Calculated properties

compound & space group & case & method & remark & magnetic moment per atom [μB per atom] \\
\hline
MgVF6 & P4/mmm & P4/mmm order with 67% unlike pairs & r2SCAN & - & 0.12 \\
Co5Ti3 & P4/mmm & - & PBEsol & doubtful: two programs disagree under PBEsol & 0.52 \\
Co2Fe4Ti7 & C2/m & pressurized to 12 GPa & BEEF-vdW & - & 0.16 \\
V2NaS2O & P4/mmm & - & PBEsol & - & 0.00 \\